Calculated properties

Crystal; Symmetry; Theory; Remark; Energy of mixing from RhAl and CuAl in the Pm-3m structure [meV/atom]
CuRhAl2; P4/mmm, #123; hybrid DFT (HSE06); doubtful: the cell and its end members may not have kept one structure; -21.11